DFT results

formula, theory, remark, bond dissociation energy at 0 K [eV]
ScCl3(OH2) → ScCl3 + H2O (gas phase), B2GP-PLYP-D3(BJ)//ωB97X-D3(BJ), not checked against measurements, 1.27
gas-phase dissociation Ga(allyl)3 → Ga(allyl)2 + allyl, r2SCAN-D4//ωB97X-D3(BJ), not checked against measurements, 2.12